Calculated properties

| Formula | Case | Method | Remark | Result |
|---|---|---|---|---|
| a-InGaZnO (In:Ga:Zn = 2:1:3) | O atom (bonded to 3 In and 1 Zn at 1.99 to 2.21 Å) (the higher in coupling of 2 such), quenched, defect-free, sample ID 5 | LAK on r2SCAN geometries | such values missed their lab check; a learned potential made the glass | oxygen-17 quadrupolar coupling C_Q 0.79 MHz |
| amorphous oxide of Ga and Zn in the atomic ratio 1:2 | Zn atom (bonded to 4 O; 3.50 Å from the defect) at interstitial H (charge -1; as H on metal; nearest metals Zn at 1.6 Å, Zn at 1.7 Å, Zn at 2.0 Å, Zn at 2.7 Å and Zn at 3.4 Å) | DFT-r2SCAN | such values missed their lab check; a learned potential made the glass; usually not the lowest form at this charge; the sign means little, as η is near 1 | C_Q(⁶⁷Zn) -31.2 MHz; quadrupolar asymmetry parameter ηQ 0.95 |